Calculated properties

At the PBEsol level, zinc substituting for cadmium in cadmium diarsenide (CdAs₂) [I4₁22] (1 in 8) shows a substitution energy of 0.01 eV.
According to PBEsol, Al substituting for In in In2Ga2P3As [Amm2] (1 in 8) has a substitution energy of -0.71 eV.
At the optB88-vdW level, In substituting for Si in Y6Si2SbTe3 [P-1] (1 in 6) (remark: doubtful: it includes the strain energy of another functional's geometry) shows a substitution energy of 1.37 eV.
According to LDA, selenium substituting for phosphorus (site 1 of 3) in In₆N₂P₃As [P3m1] (1 in 9) (remark: doubtful: it includes the strain energy of another functional's geometry) has a substitution energy of -0.57 eV.